Simulation summary

crystal & case & theory & remark & result \\
\hline
gas-phase reaction Pb(NEtMe)2 → Pb(NHMe)(NEtMe) + C2H4 & - & PBE0-D3(BJ) & - & absolute value of the TS imaginary frequency 1200 cm⁻¹; TS C-H bond distance (cleaving bond) 1.657 Å; TS N-C bond distance (cleaving bond) 1.522 Å; TS N-H bond distance (bond being made) 1.172 Å \\
gas-phase reaction GeEtCl3 → GeHCl3 + C2H4 & - & PBE0-D3(BJ) & - & absolute value of the TS imaginary frequency 846 cm⁻¹; TS C-H bond distance (cleaving bond) 1.806 Å; TS Ge-C bond distance (cleaving bond) 2.072 Å; TS Ge-H bond distance (bond being made) 1.622 Å \\
gas-phase reaction Ti(NEt2)4 + HF → TiF(NEt2)3 + HNEt2 & - & PBE0-D3(BJ) & - & absolute value of the TS imaginary frequency 188 cm⁻¹; TS F-H bond distance (cleaving bond) 1.212 Å; TS Ti-N bond distance (cleaving bond) 2.098 Å; TS N-H bond distance (bond being made) 1.195 Å; TS Ti-F bond distance (bond being made) 2.820 Å \\
the gas-phase reaction AlMe2(OEt) → AlMe2(OH) + C2H4 & - & PBE0-D3(BJ) & - & absolute value of the TS imaginary frequency 1909 cm⁻¹; TS C-H bond distance (cleaving bond) 1.439 Å; TS O-C bond distance (cleaving bond) 1.820 Å; TS O-H bond distance (bond being made) 1.220 Å \\
gas-phase reaction GeEt4 + H2O → GeEt3(OH) + C2H6 & - & PBE0-D3(BJ) & - & absolute value of the TS imaginary frequency 1393 cm⁻¹; TS O-H bond distance (cleaving bond) 1.217 Å; TS Ge-C bond distance (cleaving bond) 2.464 Å; TS C-H bond distance (bond being made) 1.387 Å; TS Ge-O bond distance (bond being made) 2.140 Å \\
the gas-phase reaction Hf(MeCp)(OtBu)3 → Hf(MeCp)(OH)(OtBu)2 + Me2C=CH2 & - & PBE0-D3(BJ) & - & absolute value of the TS imaginary frequency 1516 cm⁻¹; TS C-H bond distance (cleaving bond) 1.251 Å; TS O-C bond distance (cleaving bond) 2.156 Å; TS O-H bond distance (bond being made) 1.423 Å \\
gas-phase reaction SiMe3(NHSiMe3) + H2O → SiMe2(NHSiMe3)(OH) + CH4 & - & PBE0-D3(BJ) & - & absolute value of the TS imaginary frequency 1243 cm⁻¹; TS O-H bond distance (cleaving bond) 1.211 Å; TS Si-C bond distance (cleaving bond) 2.246 Å; TS C-H bond distance (bond being made) 1.376 Å; TS Si-O bond distance (bond being made) 1.949 Å \\
gas-phase reaction SnBr4 + H2S → SnBr3(SH) + HBr & - & PBE0-D3(BJ) & - & absolute value of the TS imaginary frequency 422 cm⁻¹; TS S-H bond distance (cleaving bond) 1.593 Å; TS Sn-Br bond distance (cleaving bond) 2.905 Å; TS Br-H bond distance (bond being made) 1.740 Å; TS Sn-S bond distance (bond being made) 2.537 Å \\
gas-phase reaction Si(OiPr)4 + H2S → Si(OiPr)3(SH) + iPrOH & - & PBE0-D3(BJ) & - & absolute value of the TS imaginary frequency 106 cm⁻¹; TS S-H bond distance (cleaving bond) 1.908 Å; TS Si-O bond distance (cleaving bond) 1.796 Å; TS O-H bond distance (bond being made) 1.026 Å; TS Si-S bond distance (bond being made) 2.631 Å \\
gas-phase reaction HfCl3(OiPr) → HfHCl3 + Me2CO & - & ωB97M-V & - & absolute value of the TS imaginary frequency 109 cm⁻¹; TS C-H bond distance (cleaving bond) 2.117 Å; TS Hf-O bond distance (cleaving bond) 2.170 Å; TS Hf-H bond distance (bond being made) 1.861 Å \\
gas-phase reaction GeEt4 + HF → GeEt3F + C2H6 & - & PBE0-D3(BJ) & - & absolute value of the TS imaginary frequency 781 cm⁻¹; TS F-H bond distance (cleaving bond) 1.293 Å; TS Ge-C bond distance (cleaving bond) 2.370 Å; TS C-H bond distance (bond being made) 1.266 Å; TS Ge-F bond distance (bond being made) 2.251 Å \\
gas-phase reaction Zn(C2H5)I → ZnHI + C2H4 & - & PBE0-D3(BJ) & - & TS imaginary mode frequency (absolute value) 845 cm⁻¹; stretched C-H bond length in the TS geometry (bond breaking) 1.68 Å; stretched Zn-C bond length in the TS geometry (bond breaking) 2.069 Å; Zn···H distance in the TS geometry (bond making) 1.662 Å \\
gas-phase reaction SbH2Et → SbH + C2H6 & - & PBE0-D3(BJ) & - & absolute value of the TS imaginary frequency 1169 cm⁻¹; TS Sb-H bond distance (cleaving bond) 1.762 Å; TS Sb-C bond distance (cleaving bond) 2.451 Å; TS C-H bond distance (bond being made) 1.471 Å \\
gas-phase reaction Ru(C2H5)Cp(CO)2 → RuHCp(CO)2 + C2H4 & - & PBE0-D3(BJ) & a bond opens before this saddle, over an unknown barrier & TS imaginary mode frequency (absolute value) 497 cm⁻¹; stretched C-H bond length in the TS geometry (bond breaking) 1.73 Å; stretched Ru-C bond length in the TS geometry (bond breaking) 2.153 Å; Ru···H distance in the TS geometry (bond making) 1.635 Å \\
gas-phase reaction Se(OiPr)2 → Se(OH)(OiPr) + propene & - & PBE0-D3(BJ) & - & absolute value of the TS imaginary frequency 1325 cm⁻¹; TS C-H bond distance (cleaving bond) 1.295 Å; TS O-C bond distance (cleaving bond) 2.155 Å; TS O-H bond distance (bond being made) 1.347 Å \\
gas-phase reaction POCl3 + NH3 → POCl2(NH2) + HCl & - & PBE0-D3(BJ) & - & absolute value of the TS imaginary frequency 215 cm⁻¹; TS N-H bond distance (cleaving bond) 1.070 Å; TS P-Cl bond distance (cleaving bond) 2.615 Å; TS Cl-H bond distance (bond being made) 1.880 Å; TS P-N bond distance (bond being made) 1.821 Å \\
gas-phase reaction SnCl4 + NH3 → SnCl3(NH2) + HCl & - & PBE0-D3(BJ) & - & absolute value of the TS imaginary frequency 428 cm⁻¹; TS N-H bond distance (cleaving bond) 1.371 Å; TS Sn-Cl bond distance (cleaving bond) 3.247 Å; TS Cl-H bond distance (bond being made) 1.474 Å; TS Sn-N bond distance (bond being made) 2.066 Å \\
gas-phase reaction TiCp(OtBu)3 → TiCp(OH)(OtBu)2 + Me2C=CH2 & - & PBE0-D3(BJ) & - & absolute value of the TS imaginary frequency 1045 cm⁻¹; TS C-H bond distance (cleaving bond) 1.201 Å; TS O-C bond distance (cleaving bond) 2.317 Å; TS O-H bond distance (bond being made) 1.536 Å \\
the gas-phase reaction Mg(EtCp)2 + H2O → Mg(EtCp)(OH) + EtCpH & - & PBE0-D3(BJ) & - & absolute value of the TS imaginary frequency 729 cm⁻¹; TS O-H bond distance (cleaving bond) 1.413 Å; TS Mg-C bond distance (cleaving bond) 3.161 Å; TS C-H bond distance (bond being made) 1.268 Å; TS Mg-O bond distance (bond being made) 1.906 Å \\
gas-phase reaction Ga(dmap)3 + H2O → Ga(OH)(dmap)2 + Hdmap & dmap: 1-dimethylamino-2-propoxo & PBE0-D3(BJ) & - & absolute value of the TS imaginary frequency 735 cm⁻¹; TS O-H bond distance (cleaving bond) 1.152 Å; TS Ga-O bond distance (cleaving bond) 2.180 Å; TS O-H bond distance (bond being made) 1.249 Å; TS Ga-O bond distance (bond being made) 2.038 Å \\
gas-phase reaction Rh(Me-amd)(C2H4)2 + H2 → RhH(C2H4)2 + HMe-amd & Me-amd: N,N'-dimethylacetamidinato & PBE0-D3(BJ) & - & absolute value of the TS imaginary frequency 349 cm⁻¹; transition-state H-H bond length (bond being broken) 0.862 Å; TS Rh-N bond distance (cleaving bond) 2.745 Å; TS N-H bond distance (bond being made) 1.648 Å; TS Rh-H bond distance (bond being made) 1.812 Å \\
gas-phase reaction WHF5 → WF4 + HF & - & PBE0-D3(BJ) & - & absolute value of the TS imaginary frequency 914 cm⁻¹; TS W-H bond distance (cleaving bond) 1.817 Å; TS W-F bond distance (cleaving bond) 2.158 Å; TS F-H bond distance (bond being made) 1.146 Å \\
gas-phase reaction Te(OtBu)2 + NH3 → Te(NH2)(OtBu) + tBuOH & - & PBE0-D3(BJ) & - & absolute value of the TS imaginary frequency 229 cm⁻¹; TS N-H bond distance (cleaving bond) 1.472 Å; TS Te-O bond distance (cleaving bond) 2.223 Å; TS O-H bond distance (bond being made) 1.065 Å; TS Te-N bond distance (bond being made) 2.238 Å \\
gas-phase reaction Al(C2H5)2(dmap) → AlH(C2H5)(dmap) + C2H4 & dmap: 1-dimethylamino-2-propoxide & PBE0-D3(BJ) & - & TS imaginary mode frequency (absolute value) 666 cm⁻¹; stretched C-H bond length in the TS geometry (bond breaking) 1.60 Å; stretched Al-C bond length in the TS geometry (bond breaking) 2.184 Å; Al···H distance in the TS geometry (bond making) 1.706 Å \\
the gas-phase reaction Hf(NEtMe)4 + NH3 → Hf(NH2)(NEtMe)3 + HNEtMe & - & PBE0-D3(BJ) & - & absolute value of the TS imaginary frequency 1235 cm⁻¹; TS N-H bond distance (cleaving bond) 1.274 Å; TS Hf-N bond distance (cleaving bond) 2.286 Å; TS N-H bond distance (bond being made) 1.316 Å; TS Hf-N bond distance (bond being made) 2.309 Å \\
gas-phase reaction Al(CH3CH(CH2)CH3)2(CH2CHCH2) → AlH(CH3CH(CH2)CH3)(CH2CHCH2) + CH3C(CH2)CH3 & - & PBE0-D3(BJ) & a bond opens before this saddle, over an unknown barrier & TS imaginary mode frequency (absolute value) 597 cm⁻¹; stretched C-H bond length in the TS geometry (bond breaking) 1.752 Å; stretched Al-C bond length in the TS geometry (bond breaking) 2.112 Å; Al···H distance in the TS geometry (bond making) 1.665 Å \\
gas-phase reaction W(NEtMe)5 → W(NHMe)(NEtMe)4 + C2H4 & - & PBE0-D3(BJ) & - & absolute value of the TS imaginary frequency 1190 cm⁻¹; TS C-H bond distance (cleaving bond) 1.618 Å; TS N-C bond distance (cleaving bond) 1.525 Å; TS N-H bond distance (bond being made) 1.180 Å \\
gas-phase reaction BMe3 + H2S → BMe2(SH) + CH4 & - & PBE0-D3(BJ) & - & absolute value of the TS imaginary frequency 920 cm⁻¹; TS S-H bond distance (cleaving bond) 1.613 Å; TS B-C bond distance (cleaving bond) 1.754 Å; TS C-H bond distance (bond being made) 1.442 Å; TS B-S bond distance (bond being made) 2.104 Å \\
gas-phase reaction SnEt2 → SnHEt + C2H4 & - & PBE0-D3(BJ) & - & absolute value of the TS imaginary frequency 721 cm⁻¹; TS C-H bond distance (cleaving bond) 1.785 Å; TS Sn-C bond distance (cleaving bond) 2.384 Å; TS Sn-H bond distance (bond being made) 1.834 Å \\
gas-phase reaction Sn(OiPr)4 → Sn(OH)(OiPr)3 + propene & - & PBE0-D3(BJ) & - & absolute value of the TS imaginary frequency 1700 cm⁻¹; TS C-H bond distance (cleaving bond) 1.317 Å; TS O-C bond distance (cleaving bond) 2.019 Å; TS O-H bond distance (bond being made) 1.326 Å \\
gas-phase reaction Rh(C5Me5)(chd) + H2 → RhH(chd) + C5Me5H & chd: 1,3-cyclohexadiene & PBE0-D3(BJ) & - & absolute value of the TS imaginary frequency 1010 cm⁻¹; transition-state H-H bond length (bond being broken) 1.172 Å; TS Rh-C bond distance (cleaving bond) 2.635 Å; TS C-H bond distance (bond being made) 1.522 Å; TS Rh-H bond distance (bond being made) 1.620 Å \\
gas-phase reaction CH3C(CH3)C(CH3)CH3 → dmbd + H2 & dmbd: 2,3-dimethylbutadiene & PBE0-D3(BJ) & - & TS imaginary mode frequency (absolute value) 1176 cm⁻¹; stretched C-H bond length in the TS geometry (bond breaking) 1.631 Å; transition-state H–H distance for the bond being formed 0.91 Å \\